DFT-LDA run on cubic V1 W3 (No. 225), (1 1 0) face, 8.8-Å-thick slab finished: specific surface energy = 3.77 J m-2
DFT (PBEsol) run on cubic Ag1 Au1 Mg1 Y1 (No. 216), (1 1 0) face, 7.3-Å-thick slab finished: specific surface energy = 1.07 J m-2
PET-OMAD-S (machine-learned potential) run on trigonal Bi5 Ge1 Pt3 (No. 157), (101̄0) face, 5.7-Å-thick slab finished: specific surface energy = 0.70 J m-2
r2SCAN+SOC run on cubic Rh1 Sn2 (No. 225), (1 1 1) face, 10.9-Å-thick slab (remark: doubtful: it includes the strain energy of another functional's geometry) finished: specific surface energy = 0.80 J m-2
HISS+SOC run on Ca4SnP (P4/mmm), (101) surface, 4.1 Å film (remark: doubtful: it includes the strain energy of another functional's geometry) finished: specific surface energy = 0.49 J m-2
r2SCAN meta-GGA run on rhombohedral Eu1 Rb1 S2 (No. 166), (112̄0) face, 4.1-Å-thick slab (remark: doubtful: it includes the strain energy of another functional's geometry) finished: specific surface energy = 0.53 J m-2
DFT-LDA run on tetragonal Co2 Si1 Zn1 (No. 123), (1 1 0) face, 7.6-Å-thick slab (remark: doubtful: it includes the strain energy of another functional's geometry) finished: specific surface energy = 2.32 J m-2
r2SCAN meta-GGA run on Hf4ZrFe5 (P4/mmm), (101) surface, 9.1 Å film (remark: doubtful: it includes the strain energy of another functional's geometry) finished: specific surface energy = 2.97 J m-2
PET-OMAD-S (machine-learned potential) run on hexagonal Ge1 Na1 P1 (No. 186), (112̄0) face, 3.6-Å-thick slab finished: specific surface energy = 0.59 J m-2
DFT (PBEsol) run on trigonal Bi2 Li3 Nd1 (No. 164), (101̄0) face, 8.1-Å-thick slab finished: specific surface energy = 0.86 J m-2
HSE06 hybrid DFT run on tetragonal Ga1 Rh1 Sr1 (No. 129), (1 0 1) face, 15.0-Å-thick slab (remark: doubtful: it includes the strain energy of another functional's geometry) finished: specific surface energy = 1.03 J m-2
WC run on tetragonal In1 Pt2 Y2 (No. 127), (1 0 0) face, 15.4-Å-thick slab (remark: doubtful: it includes the strain energy of another functional's geometry) finished: specific surface energy = 1.64 J m-2
r2SCAN+SOC run on rhombohedral Au1 Sb1 Sn2 (No. 166), (112̄0) face, 8.4-Å-thick slab (remark: doubtful: it includes the strain energy of another functional's geometry) finished: specific surface energy = 0.53 J m-2
PBEsol+D3(BJ) run on GaAlSSe2 (Cc), (010) surface, 5.7 Å film (remark: doubtful: it includes the strain energy of another functional's geometry) finished: specific surface energy = 0.61 J m-2
r2SCAN+SOC run on orthorhombic Ge1 La1 Pt2 (No. 62), (1 0 0) face, 11.4-Å-thick slab (remark: doubtful: it includes the strain energy of another functional's geometry) finished: specific surface energy = 1.41 J m-2
r2SCAN+SOC run on orthorhombic N4 Nb2 V1 Zr1 (No. 44), (1 0 0) face, 4.5-Å-thick slab (remark: doubtful: it includes the strain energy of another functional's geometry) finished: specific surface energy = 2.60 J m-2
HSE03 run on HfTaVC2 (R3m), (11-20) surface, 9.3 Å film (remark: doubtful: it includes the strain energy of another functional's geometry) finished: specific surface energy = 3.17 J m-2
r2SCAN+SOC run on tetragonal Au3 Pt1 (No. 139), (1 0 0) face, 10.3-Å-thick slab (remark: doubtful: it includes the strain energy of another functional's geometry) finished: specific surface energy = 1.36 J m-2
r2SCAN meta-GGA run on Nb2MoCo (P4/mmm), (110) surface, 6.7 Å film (remark: doubtful: it includes the strain energy of another functional's geometry) finished: specific surface energy = 2.57 J m-2
DFT (PBEsol) run on tetragonal Si2 Ta1 Ti2 (No. 127), (1 0 0) face, 10.0-Å-thick slab finished: specific surface energy = 2.91 J m-2
PET-OMat-S (machine-learned potential) run on hexagonal As1 Mn1 Nb1 (No. 189), (101̄0) face, 5.6-Å-thick slab (remark: not the ground state) finished: specific surface energy = 1.74 J m-2
r2SCAN meta-GGA run on Li2SiO3 (Cmc21), (110) surface, 14.0 Å film finished: specific surface energy = 1.09 J m-2
r2SCAN meta-GGA run on tetragonal Fe1 Si2 Ti2 (No. 127), (1 0 0) face, 12.0-Å-thick slab (remark: doubtful) finished: specific surface energy = 2.41 J m-2
r2SCAN meta-GGA run on orthorhombic Au1 In1 Sr1 (No. 62), (1 0 0) face, 7.7-Å-thick slab finished: specific surface energy = 0.81 J m-2
mBEEF run on MgZrPd2 (Fm-3m), (110) surface, 6.9 Å film finished: specific surface energy = 1.34 J m-2
PET-MAD-S 1.6 (machine-learned potential) run on Mg3Y2 (P4/mmm), (110) surface, 7.9 Å film finished: specific surface energy = 0.93 J m-2
r2SCAN meta-GGA run on Th2NBiO (I-4m2), (100) surface, 8.1 Å film (remark: doubtful: it includes the strain energy of another functional's geometry) finished: specific surface energy = 1.34 J m-2
PET-MAD-S 1.6 (machine-learned potential) run on AuSn4Sb3 (Pmn21), (010) surface, 8.0 Å film finished: specific surface energy = 0.37 J m-2
r2SCAN meta-GGA run on La2AgP2O (C2/m), (110) surface, 12.1 Å film finished: specific surface energy = 1.12 J m-2
HSE06 hybrid DFT run on HfGaAl (P4/nmm), (001) surface, 20.9 Å film (remark: doubtful: it includes the strain energy of another functional's geometry) finished: specific surface energy = 1.61 J m-2
r2SCAN+rVV10 run on SrTcO3 (C2/m), (100) surface, 12.2 Å film finished: specific surface energy = 0.66 J m-2
r2SCAN meta-GGA run on monoclinic Ga1 La2 Pt1 (No. 11), (0 1 0) face, 8.6-Å-thick slab finished: specific surface energy = 0.95 J m-2